{"compound": "the reaction N2H4* → NH2NH* + H* on Ir(111) precovered with 1.9 (EtCp) per nm²", "system": "1.61 nm² cell", "method": "harmonic transition-state theory on rev-vdW-DF2", "remark": "this method missed its lab check on clean surfaces' barriers; any barrier to entering the layer is left out", "log10 of the reactive sticking coefficient at 300 °C, neglecting site blocking by the layer": 0.0}